First-principles data

* Ruddlesden-Popper Sr3Mn2O7, 300 K: r2SCAN+U median speed of the phonons responsible for heat conduction along the easiest heat-flow direction 2.7 km/s, median τph (heat carriers, highest-κ direction) 6.9 ps
* AlOCl (space group Pmmn), 300 K: r2SCAN+rVV10 median speed of heat-carrying phonons along the lowest-κ direction 2.8 km/s, median τ of heat-carrying phonons along the direction of lowest κ 120 ps
* CrPSe3S (space group C2/m), 600 K: r2SCAN+rVV10 median speed of heat-carrying phonons along the lowest-κ direction 1.2 km/s, median τ of heat-carrying phonons along the direction of lowest κ 22 ps
* TlAgUSe3 (space group Cmcm), 300 K: r2SCAN+rVV10 median speed of the phonons responsible for heat conduction along the easiest heat-flow direction 1.1 km/s, median τph (heat carriers, highest-κ direction) 3.4 ps